DFT results

DFT-LDA gives ZnO (space group F-43m) (+4.5% uniaxial strain along [001], other dimensions held) a calculated electronic band gap of 0.5 eV. Measurements on unstrained ZnO (zinc blende, F-43m) find a band gap of 3.27 eV. PET-OMat-S+D3(BJ) (machine-learned potential) predicts that tetragonal Sn2HgBeAs4 (space group I-4) has a volume of 25 Å^3/atom. PET-MAD-S 1.6 (machine-learned potential) gives tetragonal CuPtMg2 (space group P4/mmm) (remark: doubtful: it relaxed to a cell whose proportions differ from the given one's by over 8%) a formation energy from the elements of -0.5 eV/atom. DFT-LDA predicts that trigonal Mo2PtS3Se3 (space group P3m1) has a volume of 18 Å^3/atom. LMBJ predicts that trigonal Zn6Cd2S5Se3 (space group P3m1) has a direction-averaged hole mass mh (harmonic mean) of 0.612 m0. r²SCAN gives tetragonal CuAu5 (space group P4/mmm) (remark: without LO-TO splitting) a top zone-centre optical mode of 190 cm^-1. r²SCAN gives monoclinic Sn2SeS3 (space group C2) an average distance from Se to its 2 nearest neighbors of 2.534 Å and an average distance from S to its 2 nearest neighbors of 2.415 Å. PET-OMAD-S (machine-learned potential) predicts that tetragonal AlGa2N3 (space group I-4m2) (at a pressure of 7.5 GPa) has a volume of 11 Å^3/atom. HSE gives tetragonal In2AgPSe2 (space group I-4m2) ((001)-plane biaxial strain: -0.5%) (remark: without LO-TO splitting) a top zone-centre optical mode of 322 cm^-1. GGA-PBEsol gives Ag2SiS3 (space group Cmc21) a bulk modulus B of 64 GPa. r2SCAN0 gives In2Ga2S3Se (space group R3m) (+1% biaxial strain in the (0001) plane) a calculated lowest direct bandgap of 2.366 eV. GFN1-xTB (tight binding) predicts that trigonal Pt2ZrSSe5 (space group P3m1) (ε_[0001] = +1.5%, uniaxial) (remark: doubtful: it relaxed to a cell whose proportions differ from the given one's by over 8%) has a volume of 20 Å^3/atom. GGA-PBEsol gives tetragonal GaAlMn2LaB (space group P4mm) a ρ_calc of 6.446 g/cm^3, a mean nearest-neighbor separation of 2.306 Å, a lattice parameter along the a axis of 4.011 Å, a c-axis length of 5.704 Å and an average distance from the B site to its 4 nearest neighbors of 2.007 Å. r²SCAN gives triclinic WZr3O8 (space group P1) a formation energy from the elements of -3.2 eV/atom. SevenNet-l3i5 (machine-learned potential) gives tetragonal Ni2ZrCd (space group P4/mmm) an elastic stiffness coefficient c44 of 37.64 GPa, a Poisson's ratio (Voigt–Reuss–Hill average) of 0.375, a longitudinal sound speed in the polycrystalline material of 4.360 km s⁻¹, a transverse elastic wave velocity in the polycrystal of 1.951 km s⁻¹ and a θD from elastic constants of 259.5 K. GGA-PBEsol gives trigonal Ni3Rh5Ir (space group P31m) (remark: without LO-TO splitting) a top zone-centre optical mode of 269 cm^-1. HSE predicts that Al (space group Fm-3m) (-3.6% uniaxial strain along [111], other dimensions held) has an electronic density of states near the Fermi level (within about 0.2 eV) of 0.330 states/eV per atom, an average Fermi velocity of 16.63 10⁵ m/s and a uniaxial stress σ (positive in tension) of -5.885 GPa. OFR2 gives orthorhombic RhYC2 (space group Amm2) (+2% strain along [010], no Poisson relaxation) (remark: doubtful) an average Fermi velocity of 3.476 10⁵ m/s. GGA-PBEsol predicts that beta-tellurium trioxide (at a pressure of 6 GPa) has a bulk modulus B of 131 GPa. HSE gives cubic InCdLaSr (space group F-43m) a calculated electronic band gap of 0.0 eV. r²SCAN predicts that Mg2TiCu (space group I4/mmm) (on the lattice of Mg2ZrCu) has an electrical resistivity at 300 K of 50 micro-ohm cm. mBEEF gives tetragonal Hf4CN3 (space group P4/mmm) a formation energy from the elements of -1.7 eV/atom. r²SCAN gives Hf3Zr5Al4 (space group Cm) an electronic density of states near the Fermi level (within about 0.4 eV) of 0.633 states/eV per atom, a highest phonon frequency at q = 0 for the cell used in the calculation of 348.5 cm^-1 and a ΔH_mix relative to Zr2Al (P-62m) and Hf2Al (P-62m) of 4.266 meV/atom. rVV10 gives rhombohedral In2SSe2 (space group R-3m) an elastic stiffness coefficient c44 of 12.28 GPa and a Poisson's ratio (Voigt–Reuss–Hill average) of 0.304. SCAN gives trigonal GST-147 (+2.4% strain along [1-100], no Poisson relaxation) a calculated lowest direct bandgap of 0.202 eV. r²SCAN gives monoclinic AlInCu2O4 (space group P2/m) (remark: doubtful) a direction-averaged hole mass mh (harmonic mean) of 1.163 m0. GGA-PBEsol gives hexagonal Zr6Ge2Al (space group P-62m) a lowest q = 0 optical phonon frequency ν_opt (minus sign if imaginary) of 93.50 cm^-1, a phonon-induced electrical resistivity parallel to the basal plane at room temperature of 159.6 micro-ohm cm, a phonon resistivity ρph parallel to c at room temperature of 55.01 micro-ohm cm, a total EPC strength λ of 0.811 and an electron mean free path at room temperature of 1.915 nm. rSCAN predicts that hexagonal diamond silicon has a calculated lowest direct bandgap of 1.204 eV. As measured, Si (Fd-3m) has a smallest direct gap of 3.4 eV (300 K). r²SCAN predicts that orthorhombic PtPdMg2Sr2Si4 (space group C222) ((100) in-plane biaxial strain of +2.25%, no out-of-plane cell relaxation) has a mean nearest-neighbor separation of 2.681 Å, a shortest Mg–neighbor distance in the first coordination shell of 2.636 Å and a longest Mg bond length in the first coordination shell of 2.659 Å. r²SCAN gives tetragonal Cu3LaSi (space group P4mm) a ρ_calc of 6.902 g/cm^3, a mean nearest-neighbor separation of 2.552 Å, a lattice parameter along the a axis of 4.163 Å, a c-axis length of 4.965 Å and an average first-shell bond length around the Cu site of 2.394 Å. GGA-PBEsol gives tetragonal Fe2CaSi2 (space group I4/mmm) (ε_[100] = -1%, uniaxial) (remark: without LO-TO splitting) a top zone-centre optical mode of 417 cm^-1. r²SCAN gives RuCoPbO6 (space group P312) (at 4 GPa) (remark: without LO-TO splitting) a top zone-centre optical mode of 672 cm^-1.